DFT results

PBEsol run on Ru2Ni6SiGe3 (space group Pm) finished: average DOS within approximately ±0.4 eV of the Fermi level = 0.634 states/eV per atom, alloy formation enthalpy from the Pmc21 parent compounds RuNi3Ge2 and RuNi3Si2 = -3.647 meV per atom
HISS+SOC run on RbZnP (space group P-6m2), (11-20)-oriented surface, film 10.1 angstroms in thickness finished: valence band maximum below the vacuum level = 3.93 eV
HSE06 run on ordered Cd0.4Hg0.2Zn0.4Se (space group R3m) finished: V/N = 26.7 Å3/atom
HSE06 run on Ba3Ag2Sn2 (space group C2/m) (remark: doubtful: it includes the strain energy of another functional's geometry) finished: formation energy per atom = -0.52 eV atom⁻¹
HSE06 run on MgAg2MnO4 (space group P2/m), neutral V_{Ag} center (site 1 of 2), pure-element reservoirs, 32-atom supercell (remark: doubtful: it includes the strain energy of another functional's geometry) finished: E_f = 2.24 eV
PBEsol run on ordered Sn0.8Ge0.2Te (space group C2/m), neutral Sn_{Te} center (site 3 of 3), pure-element reservoirs, 30-atom supercell (remark: doubtful) finished: E_f = 0.94 eV
LDA run on BaYAg2 (space group P4/mmm) (remark: doubtful: it includes the strain energy of another functional's geometry) finished: formation energy per atom = -0.25 eV atom⁻¹
PET-OMat-S+D3(BJ) (machine-learned potential) run on ordered Ga0.4Al0.6As0.8Sb0.2 (space group Imm2), neutral H_{i} center, pure-element reservoirs, 30-atom supercell finished: E_f = 1.29 eV
PBEsol run on YSc3Sb4 (space group Cmmm), Ca substituting for Sc (site 1 of 2), 1 in 12 finished: average DOS within approximately ±0.4 eV of the Fermi level = 0.212 states/eV per atom
PET-MAD-S 1.6 (machine-learned potential) run on Ga2BN3 (space group Amm2) (remark: doubtful: it includes the strain energy of another functional's geometry) finished: alloy formation enthalpy from the P-6m2 parent compounds BN and GaN = 83.44 meV per atom
PBEsol run on YSc2InN (space group P4/mmm) finished: V/N = 18.7 Å3/atom
PBEsol run on PuO2 (space group Fm-3m), neutral V_{O} center, oxygen-rich, 24 atoms/cell finished: E_f = 4.07 eV